Pb6SSe2Te3 (P3m1) by PBEsol -> calculated smallest direct gap 0.891 eV
HfZr3O8 (P-4m2) by HSE06@PBE -> calculated smallest direct gap 6.185 eV
KNaZn2F6 (Fm-3m), uniaxial strain ε = +3% along [001] by HSE06@PBE -> calculated smallest direct gap 5.765 eV
PbI2, isolated sheet by LDA -> calculated smallest direct gap 2.767 eV
KHS (P21/m) by r²SCAN -> calculated smallest direct gap 3.890 eV
In3GaN4 (Pm) by HSE06 -> calculated smallest direct gap 0.876 eV
Cd2WMoO8 (P2), +1.2% uniaxial strain along [001] by HSE06 -> calculated smallest direct gap 3.921 eV
GeSb2Se2Te2, isolated sheet, uniaxially strained in-plane by +2%, normal to a shortest lattice vector, remaining dimensions unchanged by LDA -> calculated smallest direct gap 0.538 eV
Cd4S3Se (Pm) by PBE0@PBE -> calculated smallest direct gap 2.625 eV
Mg4Ga2O7 (P6_3/mmc) by PBE0@PBE -> calculated smallest direct gap 5.064 eV
CaBe2CS (P3m1), +2.4% biaxial strain in the (0001) plane by PBE0@PBE -> calculated smallest direct gap 4.166 eV
TaVO5 (P2_1/m) by r2SCANh -> calculated smallest direct gap 2.872 eV
scheelite-type RbTcO4 by RPBE -> calculated smallest direct gap 3.617 eV
Sc2AlN3 (Immm) by AM05 -> calculated smallest direct gap 1.519 eV
HfZrTi2O8 (Pmm2), applied [001]–[010] shear of +4.5% by GW (G0W0@PBE) -> calculated smallest direct gap 3.942 eV
InGa3Se2S2 (P3m1) by PBE+D3(BJ) -> calculated smallest direct gap 0.748 eV
Sc2In3AlN6 (Pm), uniaxial strain ε = +1% along [100] by HSE06 -> calculated smallest direct gap 2.840 eV
Zn2SeTe (P3m1), +3% (0001) biaxial strain, out-of-plane dimension fixed by PBEsol -> calculated smallest direct gap 0.427 eV [experiment: unstrained ZnSe0.5Te0.5 (alloy, F-43m): band gap = 2.3 eV]
zinc-blende AlP (F-43m) by LDA -> calculated smallest direct gap 3.486 eV [experiment: smallest direct gap = 3.6 eV (cubic, 4.2 K, at Γ point)]
Al5PAs2Sb2 (Cm) by PBE -> calculated smallest direct gap 0.910 eV
In3GaSe3S (P3m1), +4.5% shear strain between [1-100] and [0001] by r2SCAN+rVV10 -> calculated smallest direct gap 0.892 eV
CdHg2ZnS4 (Amm2) by PBE0 -> calculated smallest direct gap 2.083 eV
rutile-type CaBr2 (P4_2/mnm), uniaxial strain ε = -1% along [110] by PBE -> calculated smallest direct gap 4.444 eV
KNaTa2O6 (P4/mmm), -1.2% biaxial strain in the (110) plane by rSCAN -> calculated smallest direct gap 2.803 eV